Computed values

When a neutral V<sub>Te</sub> center in Sc<sub>6</sub>GaTe<sub>2</sub> (space group P-62m) (27 atoms per supercell, pure elements as reference) is calculated with optB88-vdW (remark: doubtful: it includes the strain energy of another functional's geometry), the energy of formation is 4.1 eV.

We ran GGA-PBEsol on a neutral V<sub>Ti</sub> center in TiZrCN (space group R3m) (28 atoms per supercell, pure elements as reference) and found that its energy of formation is 6.3 eV.